1. Y3C4 (space group P4/mnc): r2SCAN meta-GGA heat of formation -0.47 eV atom⁻¹
2. Al0.933Ru0.067P (space group F-43m), random alloy: r2SCAN meta-GGA heat of formation -0.67 eV atom⁻¹
3. Ga0.875Fe0.125P (space group F-43m), random alloy: r2SCAN meta-GGA (remark: HSE06's gap comes out narrower than the semilocal one, so one of them is wrong) heat of formation -0.43 eV atom⁻¹
4. Ba3SrNb2O9 (space group P63/m): r2SCAN meta-GGA heat of formation -3.19 eV atom⁻¹
5. V2P5O16 (space group P2/c): r2SCAN meta-GGA heat of formation -2.42 eV atom⁻¹
6. GaAgTeSe (space group Cc): r2SCAN+rVV10 heat of formation -0.40 eV atom⁻¹
7. As1.8Sb0.2Te3 (space group R-3m), random alloy: r2SCAN+rVV10 heat of formation 0.00 eV atom⁻¹
8. CdNpO8Te2 (space group C2/m): r2SCAN+rVV10 heat of formation -1.81 eV atom⁻¹
9. Ga0.75In0.25Se (space group R3m), configurationally random alloy: r2SCAN+rVV10 heat of formation -0.66 eV atom⁻¹
10. Ca0.875Gd0.125TiO3 (space group Pnma), configurationally random alloy: r2SCAN+U heat of formation -3.47 eV atom⁻¹
11. RuHf0.5Si0.5 (space group Pm-3m), configurationally random alloy: r2SCAN meta-GGA heat of formation -0.75 eV atom⁻¹
12. Zr4ScN5 (space group I4/m): r2SCAN meta-GGA heat of formation -2.01 eV atom⁻¹
13. In0.967B0.033N (space group P63mc), random alloy: r2SCAN meta-GGA heat of formation -0.09 eV atom⁻¹
14. ordered Ta0.5Nb0.5S2 (space group Pm): r2SCAN+rVV10 heat of formation -1.22 eV atom⁻¹
15. Ni0.083Ca0.917Nb2O6 (space group Pbcn), random alloy: r2SCAN+U heat of formation -3.17 eV atom⁻¹
16. Pb2HCl5 (space group Cmcm): r2SCAN+rVV10 heat of formation -1.12 eV atom⁻¹
17. La3As2 (space group R-3m): r2SCAN+rVV10 heat of formation -1.41 eV atom⁻¹
18. Co0.048Hf0.952Se2 (space group P-3m1), configurationally random alloy: r2SCAN+rVV10 heat of formation -1.47 eV atom⁻¹
19. NbNiTe2 (space group P21/c): r2SCAN+rVV10 heat of formation -0.49 eV atom⁻¹
20. IrCa3O6 (space group R-3): r2SCAN meta-GGA heat of formation -2.36 eV atom⁻¹
21. Ag1.25Cu0.75CdSiS4 (space group Pmn21), random alloy: r2SCAN meta-GGA heat of formation -0.59 eV atom⁻¹
22. ZnCd2MgTe4 (space group I-4): r2SCAN+rVV10 heat of formation -0.64 eV atom⁻¹
23. Gd1.75Y0.25WO6 (space group P212121), random alloy: r2SCAN meta-GGA heat of formation -3.25 eV atom⁻¹
24. NbV0.25P0.75O5 (space group Pnma), random alloy: r2SCAN meta-GGA heat of formation -2.69 eV atom⁻¹